compound, symmetry, theory, calculated electronic band gap [eV]
BaTh(BO3)2, "R-3, #148", DFT-r2SCAN, 5.09
Ti-Ag compound Ti2Ag, "I4/mmm, #139", DFT-r2SCAN, 0.00